amorphous gallium zinc oxide with an atomic Ga:Zn ratio of 5:1, Ga atom (bonded to 4 O at 1.84 to 1.90 Å) (the lower in coupling of 2 such), defect-free quenched configuration #7
functional: LAK on r2SCAN geometries
remark: such values missed their lab check; a learned potential made the glass; the sign means little, as η is near 1
C_Q (e²qQ/h) of ⁷¹Ga: 14.7 MHz

amorphous In-Ga-Zn oxide (In:Ga:Zn = 2:3:1), Ga atom (bonded to 6 O; to 4 O without the defect; 2.60 Å from the defect) at interstitial H (charge -1; as a hydroxyl; nearest metals Zn at 2.3 Å, Zn at 2.4 Å, In at 2.6 Å, Ga at 2.6 Å and Ga at 2.7 Å)
functional: r2SCAN
remark: such values missed their lab check; a learned potential made the glass; metals trap two of the electrons, and in HSE06 such forms are almost never as stable as charge +1; includes a lasting rearrangement of the glass
C_Q (e²qQ/h) of ⁷¹Ga: -8.9 MHz
η$_Q$: 0.49

amorphous In-Ga oxide (In:Ga = 1:2), Ga atom (bonded to 4 O at 1.82 to 1.90 Å), defect-free, quenched sample 3
functional: LAK on r2SCAN geometries
remark: such values missed their lab check; a learned potential made the glass
C_Q (e²qQ/h) of ⁷¹Ga: 10.9 MHz

amorphous In-Ga oxide (In:Ga = 2:1), Ga atom (bonded to 4 O; 3.73 Å from the defect) at an O vacancy (charge 0; the missing O was bonded to 4 In; nearest metals In at 1.8 Å, In at 2.1 Å, In at 2.3 Å, In at 2.7 Å and Ga at 3.7 Å)
functional: LAK on r2SCAN geometries
remark: such values missed their lab check; a learned potential made the glass; the sign means little, as η is near 1
C_Q (e²qQ/h) of ⁷¹Ga: 9.8 MHz

amorphous 3:2:1 indium-gallium-zinc oxide, Ga atom (bonded to 4 O; 3.12 Å from the defect) at an O vacancy with one H 3.5 Å away (charge -1; as H on metal; the missing O was bonded to 1 Ga and 3 Zn; the metals nearest to the vacant site are Zn at 1.5 Å, Ga at 1.7 Å, Zn at 2.0 Å, In at 3.3 Å and Ga at 3.5 Å)
functional: r2SCAN
remark: such values missed their lab check; a learned potential made the glass; metals trap two of the electrons, and in HSE06 such forms are almost never as stable as charge +1
C_Q (e²qQ/h) of ⁷¹Ga: 12.8 MHz
η$_Q$: 0.15

amorphous Ga-Zn oxide (Ga:Zn = 2:1), Ga atom (bonded to 4 O; 2.76 Å from the defect) at an O vacancy (charge 0; the missing O was bonded to 2 Ga and 1 Zn; nearest metals Zn at 1.3 Å, Ga at 1.6 Å, Ga at 2.8 Å, Ga at 3.2 Å and Ga at 3.5 Å)
functional: HSE06 on r2SCAN geometries
remark: such values missed their lab check; a learned potential made the glass; includes a lasting rearrangement of the glass
C_Q (e²qQ/h) of ⁷¹Ga: 20.5 MHz

amorphous 1:2:1 indium-gallium-zinc oxide, Ga atom (bonded to 4 O; 2.38 Å from the defect) at interstitial H (charge +1; as a hydroxyl; nearest metals Ga at 2.4 Å, Ga at 2.8 Å, Ga at 2.8 Å, Zn at 2.8 Å and Ga at 2.9 Å)
functional: r2SCAN
remark: such values missed their lab check; a learned potential made the glass; includes a lasting rearrangement of the glass
C_Q (e²qQ/h) of ⁷¹Ga: -18.6 MHz
η$_Q$: 0.20

non-crystalline Ga$_2$O$_3$, Ga atom (bonded to 4 O; 3.35 Å from the defect) at an O vacancy (charge 0; the missing O was bonded to 3 Ga; nearest metals Ga at 1.4 Å, Ga at 1.5 Å, Ga at 2.8 Å, Ga at 3.2 Å and Ga at 3.3 Å)
functional: r2SCAN
remark: such values missed their lab check; a learned potential made the glass
C_Q (e²qQ/h) of ⁷¹Ga: 16.3 MHz
η$_Q$: 0.60

amorphous InGaZnO4 (cooled at 3 K/ps), Ga atom (bonded to 4 O; 3.27 Å from the defect) at an O vacancy with one H 4.4 Å away (charge +1; as H on metal; the missing O was bonded to 2 Ga and 1 Zn; the metals nearest to the vacant site are Ga at 1.8 Å, Ga at 2.0 Å, Zn at 2.7 Å, Zn at 2.9 Å and Zn at 3.2 Å)
functional: HSE06 on r2SCAN geometries
remark: such values missed their lab check; a learned potential made the glass
C_Q (e²qQ/h) of ⁷¹Ga: 15.3 MHz

amorphous In-Ga-Zn oxide (In:Ga:Zn = 5:1:6), Ga atom (bonded to 4 O at 1.79 to 1.92 Å), defect-free, quenched sample 6
functional: LAK on r2SCAN geometries
remark: such values missed their lab check; a learned potential made the glass
C_Q (e²qQ/h) of ⁷¹Ga: 19.3 MHz

amorphous Ga-Zn oxide (Ga:Zn = 1:1), Ga atom (bonded to 4 O; 3.81 Å from the defect) at an O vacancy holding one H (charge -1; as H on metal; the missing O was bonded to 1 Ga and 3 Zn; nearest metals Zn at 1.7 Å, Ga at 1.7 Å, Zn at 1.8 Å, Zn at 2.1 Å and Zn at 3.7 Å)
functional: HSE06 on r2SCAN geometries
remark: such values missed their lab check; a learned potential made the glass; it may ionize in a larger cell; metals trap two of the electrons
C_Q (e²qQ/h) of ⁷¹Ga: -11.7 MHz

amorphous 1:4:1 indium-gallium-zinc oxide, Ga atom (neighbours O at 1.82, 1.83, 1.85 and 1.88 Å; nearest metal Zn at 2.76 Å; 3.68 Å from the defect) at interstitial H (charge +1; as a hydroxyl; nearest metals Ga at 2.4 Å, Ga at 2.4 Å, Zn at 2.4 Å, Ga at 2.8 Å and Zn at 3.1 Å)
functional: LAK on r2SCAN geometries
remark: such values missed their lab check; a learned potential made the glass
C_Q (e²qQ/h) of ⁷¹Ga: 13.2 MHz
η$_Q$: 0.81

amorphous 1:3:6 indium-gallium-zinc oxide, Ga atom (bonded to 5 O; 3.55 Å from the defect) at interstitial H (charge -1; as H on metal; nearest metals Zn at 1.6 Å, Zn at 1.8 Å, Zn at 2.6 Å, Ga at 2.9 Å and Ga at 3.4 Å)
functional: r2SCAN
remark: such values missed their lab check; a learned potential made the glass; usually not the lowest form at this charge; includes a lasting rearrangement of the glass; the sign means little, as η is near 1
C_Q (e²qQ/h) of ⁷¹Ga: 11.2 MHz
η$_Q$: 0.93

amorphous indium gallium oxide with an atomic In:Ga ratio of 1:5, Ga atom (bonded to 4 O; 3.80 Å from the defect) at an O vacancy (charge +2; the missing O was bonded to 1 In and 2 Ga; nearest metals Ga at 2.1 Å, Ga at 2.3 Å, In at 2.4 Å, Ga at 3.1 Å and Ga at 3.2 Å)
functional: LAK on r2SCAN geometries
remark: such values missed their lab check; a learned potential made the glass; includes a lasting rearrangement of the glass
C_Q (e²qQ/h) of ⁷¹Ga: -23.2 MHz

amorphous 1:3:2 indium-gallium-zinc oxide, Ga atom (with a share of the trapped electrons; neighbours O at 1.89, 1.89 and 1.94 Å; nearest metal Ga at 2.39 Å; 2.52 Å from the defect) at an O vacancy (charge 0; the missing O was bonded to 3 Ga; nearest metals Ga at 1.6 Å, Ga at 2.5 Å, Zn at 2.6 Å, Ga at 2.6 Å and Ga at 3.3 Å)
functional: r2SCAN
remark: such values missed their lab check; a learned potential made the glass
C_Q (e²qQ/h) of ⁷¹Ga: -24.0 MHz
η$_Q$: 0.40

amorphous 1:1:2 indium-gallium-zinc oxide, Ga atom (bonded to 4 O; 3.04 Å from the defect) at an O vacancy holding one H (charge -1; as H on metal; the missing O was bonded to 1 Ga and 2 Zn; nearest metals Zn at 1.6 Å, Ga at 1.7 Å, Zn at 2.1 Å, Zn at 3.2 Å and Ga at 3.3 Å)
functional: r2SCAN
remark: such values missed their lab check; a learned potential made the glass; it may ionize in a larger cell; metals trap two of the electrons, and in HSE06 such forms are almost never as stable as charge +1
C_Q (e²qQ/h) of ⁷¹Ga: -16.0 MHz
η$_Q$: 0.52

amorphous indium gallium oxide with an atomic In:Ga ratio of 3:1, Ga atom (bonded to 5 O; 2.40 Å from the defect) at interstitial H (charge +1; as a hydroxyl; nearest metals Ga at 2.4 Å, In at 2.6 Å, In at 2.7 Å, In at 2.9 Å and In at 3.1 Å)
functional: LAK on r2SCAN geometries
remark: such values missed their lab check; a learned potential made the glass
C_Q (e²qQ/h) of ⁷¹Ga: 15.1 MHz

amorphous 1:1:4 indium-gallium-zinc oxide, Ga atom (bonded to 4 O; 2.35 Å from the defect) at interstitial H (charge -1; as a hydroxyl; nearest metals Ga at 2.4 Å, Ga at 2.6 Å, Ga at 2.6 Å, Zn at 2.7 Å and Zn at 2.8 Å)
functional: HSE06 on r2SCAN geometries
remark: such values missed their lab check; a learned potential made the glass; it may ionize in a larger cell; metals trap two of the electrons, and in HSE06 such forms are almost never as stable as charge +1; includes a lasting rearrangement of the glass
C_Q (e²qQ/h) of ⁷¹Ga: -9.0 MHz

amorphous gallium zinc oxide with an atomic Ga:Zn ratio of 1:2, Ga atom (bonded to 4 O; 4.00 Å from the defect) at interstitial H (charge -1; as a hydroxyl; nearest metals Ga at 2.4 Å, Zn at 2.5 Å, Zn at 2.5 Å, Zn at 2.7 Å and Zn at 2.7 Å)
functional: LAK on r2SCAN geometries
remark: such values missed their lab check; a learned potential made the glass; metals trap two of the electrons, and in HSE06 such forms are almost never as stable as charge +1; includes a lasting rearrangement of the glass
C_Q (e²qQ/h) of ⁷¹Ga: -20.7 MHz